AlCaF6Li (LiCAF)
functional: the Bethe-Salpeter equation for an X-ray absorption spectrum (on r2SCAN's bands)
Li K-edge XANES first-peak cross section (BSE): 6.500 Mb

H3ILiN (Cmc21, #36)
functional: the Bethe-Salpeter equation for an X-ray absorption spectrum (on r2SCAN's bands)
Li K-edge XANES first-peak cross section (BSE): 15.18 Mb

AlF6LiRb2 (R-3m, #166)
functional: the Bethe-Salpeter equation for an X-ray absorption spectrum (on r2SCAN's bands)
Li K-edge XANES first-peak cross section (BSE): 19.8 Mb

BH4Li (F-43m, #216)
functional: the Bethe-Salpeter equation for an X-ray absorption spectrum (on r2SCAN's bands)
Li K-edge XANES first-peak cross section (BSE): 28.18 Mb

AlCs2F6Li (R-3m, #166)
functional: the Bethe-Salpeter equation for an X-ray absorption spectrum (on r2SCAN's bands)
Li K-edge XANES first-peak cross section (BSE): 3.000 Mb